[r2SCAN meta-GGA] YPd2Au8 (space group No. 12), (100) facet, slab thickness = 14.4 Å: surface energy = 1.16 J/m²
[LAK] Cs4Pb2Cl4I3Br (space group No. 38): mean electron mass = 0.36 electron masses